* tantalum tungsten vanadium oxide (Ta2WVO8) [#10]: DFT (PBEsol) density of states within about 0.4 eV of the Fermi energy 0.498 states/eV per atom, spin polarisation near the Fermi level 28.83 %, maximum spin magnetic moment on a single atom 1.524 Bohr magnetons
* titanium molybdenum selenide (TiMoSe4) [#187], In atom occupying a Mo lattice site (InMo), 1 in 4: PET-OMAD-S (machine-learned potential) (remark: doubtful: it includes the strain energy of another functional's geometry) substitution energy E_sub 3.5 eV
* intermetallic Mg2AlIn [#10]: DFT (PBEsol) cell volume per atom 21 A^3/atom
* intermetallic ScCoSn [#69]: DFT (PBEsol) density of states within about 0.2 eV of the Fermi energy 1.008 states/eV per atom, isotropic shear modulus μ (Hill approximation) 22.75 GPa, Young's modulus (Voigt–Reuss–Hill average) 63.89 GPa
* PtCu4 [Immm], (001) surface, 13.2 Å film: MACE-MPA-0 (machine-learned potential) specific surface energy 1.6 J m-2
* intermetallic Li2CuSn [#216], Ni atom occupying a Cu lattice site (NiCu), 25% Ni: rSCAN (remark: doubtful) density of states within about 0.4 eV of the Fermi energy 0.334 states/eV per atom
* copper indium selenide (CuInSe2) [#156], neutral Cu on the In site (CuIn), 36-atom cell, from the pure elements: DFT (PBE) E_f 0.2 eV
* Zr3CN [#161]: DFT (PBE) cell parameter a 5.704 angstrom, unit-cell edge length c 15.94 angstrom